Computed values

When Al(N(CH3)2)3 adsorbed on Al/Ni-terminated NiAl(110) precovered with 8.5 CO per nm² (1.64 nm² cell) is calculated with r2SCAN+rVV10//rev-vdW-DF2 (remark: the same calculation in rev-vdW-DF2 missed its lab check on clean surfaces), the adsorption energy (negative if bound) is -0.69 eV. When a bilayer of GaSe-type In2SSe (S-In-In-Se from the bottom) on InSe in AbbA AccA stacking (stacking notation starts at the bottom, capitals mark anions, common in-plane lattice imposed on the layers) is calculated with optB86b-vdW (remark: not checked against measurements; sensitive to the choice of valence shells), the energy relative to AbbA BaaB stacking is 89.47 meV per unit cell and the interlayer spacing between the facing atomic planes is 3.722 Å. When an N atom (in C11H24N3Zr, which has no bond to the surface; bonded to 2 C and Zr; one of 2 alike) of reacted ZrCp(NMe2)3 (turned into C11H24N3Zr (with H from the slab, with no bond to the surface)) on Ru(0001) with 1 ML of H in fcc sites (coverage 0.99 × 10¹⁴ cm⁻²) is calculated with r2SCAN ΔSCF on r2SCAN+rVV10 geometries (remark: not checked against measurements; other products may be lower), the initial-state part of the N 1s shift (relative to N bonded to 2 C and Zr in gaseous ZrCp(NMe2)3, a mean over 3 such atoms, after adding the adsorbate-free surface's work function) is 2.70 eV. We ran r2SCAN on HSE06 geometries on C on O's site next to Ti on Hf's site in monoclinic HfO2 (P21/c) (charge -1, spin 1/2, on the O site with 4 Hf at a mean 2.20 Å, about C1 symmetry, nucleus: Hf with 6 O at 2.03 to 2.28 Å and 1 C at 2.25 Å, 2.25 Å from the atom with the most spin) (remark: this charge is never the stable one) and found that its net spin on the atom (in its Voronoi cell) is 0.022 electrons. We ran HSE06 on r2SCAN geometries on R3m InGaZnO₄ with 11.1% of the Zn atoms replaced by Re (1.4×10²¹ cm⁻³) (layer-segregated Ga–Zn crystal, periodic neutral dopants, host r2SCAN lattice, Wyckoff site symmetry 1, SOC off) (remark: not checked against measurements; another form is close in energy, and other methods may prefer it; unreliable, as the coarse k-mesh may polarize the carriers falsely) and found that its magnetic moment per dopant is 3.99 μB, its magnetic moment on Re is 2.95 μB and its magnetic moment on Re's neighbors is 0.36 μB. When Bi_La in A-type lanthanum(III) oxide (total magnetization (μB): 0 for q = 0, 1 for q = -1, metastable minimum for q = 0) is calculated with HSE06 + one-dimensional multiphonon theory (remark: one charge is never the lowest (negative U); from an extrapolated curve; other routes probably dominate; such values missed their lab check badly, and real capture can be far faster), the direct multiphonon capture cross-section at 300 K (electron capture at charge 0) is 4e-17 cm², the direct multiphonon capture cross-section at 150 K (electron capture at charge 0) is 5.3e-17 cm², the direct multiphonon capture cross-section at 450 K (electron capture at charge 0) is 3.1e-17 cm², the direct multiphonon capture coefficient at 300 K (electron capture at charge 0) is 4.5e-10 cm³/s and the activation energy of the capture cross-section near 300 K (electron capture at charge 0) is -0.01 eV. When an O atom (bonded to 2 Ga and 1 Zn; 3.37 Å from the defect) at an O vacancy with one H 2.2 Å away (charge -1; as H on metal; the missing O was bonded to 2 Ga and 1 Zn; the metals nearest to the vacant site are Ga at 1.6 Å, Zn at 1.7 Å, Ga at 2.7 Å, Zn at 3.1 Å and Zn at 3.2 Å) in amorphous In-Ga-Zn-O (In:Ga:Zn = 1:1:2) is calculated with r²SCAN (remark: such values missed their lab check; a learned potential made the glass; metals trap two of the electrons, and in HSE06 such forms are almost never as stable as charge +1; includes a lasting rearrangement of the glass), the quadrupole coupling C_Q of ¹⁷O is 5.21 MHz and the field-gradient asymmetry η is 0.54. We ran transition-state theory with Eckart tunneling on PW6B95-D3(BJ)//ωB97X-D3(BJ) on the gas-phase reaction between RhH(CO)₄ and SiF₂ yielding the insertion product Rh(SiHF₂)(CO)₄ (remark: the same calculation in ωB97M-V missed its lab check on rates; may be far slower at low pressure) and found that its log10 of the rate constant in cm³ molecule⁻¹ s⁻¹ (100 °C, high-pressure limit) is -25.8, its log10 of the rate constant in cm³ molecule⁻¹ s⁻¹ (200 °C, high-pressure limit) is -23.4, its log10 of the rate constant in cm³ molecule⁻¹ s⁻¹ (300 °C, high-pressure limit) is -21.9 and its log10 of the rate constant in cm³ molecule⁻¹ s⁻¹ (400 °C, high-pressure limit) is -20.8. When S on O's site next to a vacancy of O in α-quartz SiO2 (P3221) (charge -1, spin 1/2, about C1 symmetry, nucleus: Si with 4 O at 1.58 to 1.62 Å, 5.18 Å from the atom with the most spin) is calculated with HSE (remark: a lower, rearranged state exists), the net spin on the atom (in its Voronoi cell) is 0.007 electrons, the net s spin on the atom (in its PAW sphere) is 0.002 electrons, the net p spin on the atom (in its PAW sphere) is 0.003 electrons and the net d spin on the atom (in its PAW sphere) is 0.001 electrons. We ran PW6B95-D3(BJ)//ωB97X-D3(BJ) on the gas-phase abstraction Ta(CH3)3Cl2 + Cl → Ta(CH2)(CH3)2Cl2 + HCl (remark: the same calculation in ωB97M-V missed its lab check on activation energies; the saddle lies below the separated products) and found that its activation enthalpy at 298 K (from separated reactants, doublet path) is -28.8 kJ/mol. When oxygen interstitial close to the amorphous HfO₂/amorphous InGaZn₄O₇ interface (within amorphous InGaZn₄O₇, 4.0 Å off interface 2, attached to 1 O in charge state q = +2, to 4 Zn in charge state q = -2, electron chemical potential at the VBM of a-InGaZn₄O₇, O₂ molecules as reference) is calculated with HISS (remark: one site in one model; not checked against measurements), the formation energy (charge 0) is 0.93 eV, the formation energy (charge -1) is 3.63 eV and the formation energy (charge -2) is 5.54 eV. When a Ga atom (bonded to 3 O; to 4 O without the defect; 1.54 Å from the defect) at an O vacancy with one H 3.9 Å away (charge -1; as H on metal; the missing O was bonded to 3 Ga; the metals nearest to the vacant site are Ga at 1.3 Å, Ga at 1.5 Å, Zn at 1.8 Å, Zn at 3.2 Å and Zn at 3.3 Å) in amorphous Ga-Zn oxide (Ga:Zn = 1:1) is calculated with LAK on r2SCAN geometries (remark: such values missed their lab check; a learned potential made the glass; metals trap two of the electrons), the quadrupole coupling C_Q of ⁷¹Ga is 10.7 MHz.